DFT results

Task: estimate the DFT-r2SCAN result for an O vacancy (charge +1; the missing O was bonded to 2 In and 1 Ga; nearest metals Ga at 1.7 Å, In at 2.0 Å, In at 2.3 Å, Ga at 3.3 Å and Zn at 3.8 Å) in low-density a-InGaZnO4 model with ρ = 4.75 g·cm⁻³ (remark: not checked against measurements; a learned potential made the glass; this form is never the stable one in HSE06).
Answer: square root of the second central moment of the full EPR spectrum due to In, Ga and H hyperfine interactions 124.5 mT, rms width of the whole ESR spectrum from In, Ga and H hyperfine coupling with the dominant nucleus omitted 39.5 mT and participation ratio (PR) of the spin density as a fraction of a roughly 170-atom cell 0.066